Within ωB97X-D3(BJ), the gas-phase HfI$_{4}$ + Ga(CH$_{3}$)$_{3}$ ligand-exchange product complex before dissociation into Hf(CH$_{3}$)I$_{3}$ and Ga(CH$_{3}$)$_{2}$I (singlet spin state) is found to have a d(Ga–I) for the bond formed by the reaction of 2.67 angstrom and a Mayer bond order of the Ga–I bond formed in the reaction of 0.54.